{"formula": "La3ScO", "sg": "Pm-3m", "xc": "LDA", "density of states within about 0.2 eV of the Fermi level [states/eV per atom]": 0.885, "shear modulus (Hill average) [GPa]": 36.22, "Young's modulus (Hill average) [GPa]": 92.20, "elastic constant C11 [GPa]": 114.8, "elastic constant C12 [GPa]": 43.97, "elastic constant C44 [GPa]": 36.76}
{"formula": "BaMgZn2", "sg": "Fm-3m", "xc": "r²SCAN+D3(BJ)", "density of states within about 0.2 eV of the Fermi level [states/eV per atom]": 0.657, "mean Fermi velocity [10⁵ m/s]": 4.208}
{"formula": "A15 Mo₃Sn", "case": "+1.6% biaxial (110) strain at constant perpendicular cell length", "xc": "HISS", "density of states within about 0.2 eV of the Fermi level [states/eV per atom]": 0.479, "energy relative to the unstrained cell [meV/atom]": 14.75, "mean in-plane stress, positive in tension [GPa]": 8.801}
{"formula": "TiBC", "sg": "P63/mmc", "xc": "r²SCAN", "density of states within about 0.2 eV of the Fermi level [states/eV per atom]": 0.481, "Drude plasma energy (mean over directions) [eV]": 6.613, "Drude plasma energy (in the basal plane) [eV]": 6.536, "Drude plasma energy (along c) [eV]": 6.765, "resistivity times mean free path, ρλ (mean over directions) [10⁻¹⁶ Ω m²]": 6.449, "resistivity times mean free path, ρλ (in the basal plane) [10⁻¹⁶ Ω m²]": 6.746}
{"formula": "NbNiSn", "sg": "No. 194", "xc": "r²SCAN", "density of states within about 0.2 eV of the Fermi level [states/eV per atom]": 0.746, "Drude plasma energy (mean over directions) [eV]": 2.686, "Drude plasma energy (in the basal plane) [eV]": 2.357, "Drude plasma energy (along c) [eV]": 3.245, "resistivity times mean free path, ρλ (mean over directions) [10⁻¹⁶ Ω m²]": 19.40, "resistivity times mean free path, ρλ (in the basal plane) [10⁻¹⁶ Ω m²]": 24.93}
{"formula": "MnCo2Al3", "sg": "P4/mmm", "xc": "AM05", "density of states within about 0.2 eV of the Fermi level [states/eV per atom]": 0.520, "spin polarisation near the Fermi level [%]": -19.98, "largest spin moment on one atom [μB]": 1.940}
{"formula": "Zn₆In₂N", "sg": "No. 225", "xc": "HISS", "remark": "doubtful: the k-mesh, or the interpolation on it, may be too coarse", "density of states within about 0.2 eV of the Fermi level [states/eV per atom]": 0.211}
{"formula": "IrGaGe", "sg": "No. 216", "xc": "HSE", "density of states within about 0.2 eV of the Fermi level [states/eV per atom]": 0.475, "mean Fermi velocity [10⁵ m/s]": 8.580}
{"formula": "VRu₂Zn", "sg": "No. 123", "case": "12 GPa", "xc": "WC", "density of states within about 0.2 eV of the Fermi level [states/eV per atom]": 0.651, "mean Fermi velocity [10⁵ m/s]": 3.623}
{"formula": "WAl3", "sg": "P4/mmm", "xc": "r²SCAN+SOC", "remark": "doubtful", "density of states within about 0.2 eV of the Fermi level [states/eV per atom]": 0.439, "mean Fermi velocity [10⁵ m/s]": 5.698}
{"formula": "WMo₂", "sg": "No. 69", "xc": "LDA", "density of states within about 0.2 eV of the Fermi level [states/eV per atom]": 0.595, "mean Fermi velocity [10⁵ m/s]": 7.409}
{"formula": "Sc₄PdNi₂Cu", "sg": "No. 166", "case": "[0001]–[11̄00] shear strain: +3%", "xc": "LDA", "density of states within about 0.2 eV of the Fermi level [states/eV per atom]": 0.690}